r2SCAN meta-GGA run on B₂C₂Mg [Pmma] finished: shear modulus of elasticity = 122 GPa, elastic modulus = 296 GPa
r2SCAN meta-GGA run on B₂MgO₆Ti [R3̄] finished: shear modulus of elasticity = 95 GPa, elastic modulus = 238 GPa
r2SCAN meta-GGA run on Bi₂FeGd₆ [P6̄2m] finished: shear modulus of elasticity = 29 GPa, elastic modulus = 74 GPa
DFT (PBE) run on B₆Hf₂Ta [P6/mmm] finished: shear modulus of elasticity = 222.9 GPa, elastic modulus = 523 GPa